Formula, Space group, Case, Functional, Remark, Result
Sn2GeSi, P-4m2, -, PET-MAD-S 1.6 (machine-learned potential), -, compression modulus 54 GPa
MoPtNi(100), "Imm2, orthorhombic", 6.7 Å film, DFT (r2SCAN), -, workfunction 4.8 eV
AuGa, "Pnma, orthorhombic", -, DFT (PBEsol), -, density of electronic states g(E) within roughly 0.2 eV on either side of the Fermi level 0.254 states/eV per atom
V₂Cl₂FBr₃, -, nanosheet, DFT (r2SCAN), doubtful, electron affinity (EA) 5.9 eV
HfTi₂N₃, "I4/mmm, tetragonal", "neutral Hf vacancy, 30-atom cell, from the pure elements", DFT (r2SCAN), doubtful: it includes the strain energy of another functional's geometry, E_form 2.6 eV
InGa2P2As, Imm2, "(100) surface, 8.1 Å film", HSE06@PBE, -, electron affinity (EA) 3.6 eV
WMoCuAl₅, "P4/mmm, tetragonal", "substitutional Hf on the W site, 1 in 4", DFT (PBEsol), -, density of electronic states g(E) within roughly 0.4 eV on either side of the Fermi level 0.275 states/eV per atom
NiPt3Si4, Pm, "As substituting for Si (next to 1 Ni, 5 Pt and 2 Si), 25% As", DFT (PBEsol), -, density of electronic states g(E) within roughly 0.4 eV on either side of the Fermi level 0.336 states/eV per atom
diamond-cubic Ge, Fd-3m, "(001) surface, 10.0 Å film, hydrogen-capped", DFT (PBE), -, ionization potential (IP) 4.7 eV
hexagonal close-packed Zr(0001), -, 10.2 Å film, DFT (PBEsol), -, average nearest-neighbor distance 3.028 angstrom; vertical distance between the film's topmost and bottommost nuclei 7.462 angstrom; minimum interatomic distance 3.028 angstrom
In₄GaSb₄As, "Imm2, orthorhombic", -, DFT (r2SCAN), -, average volume per atom 33 Å³ per atom
TiMo5, P2/m, "(100) surface, 11.0 Å film", PW91, -, density of electronic states g(E) within roughly 0.2 eV on either side of the Fermi level 0.925 states/eV per atom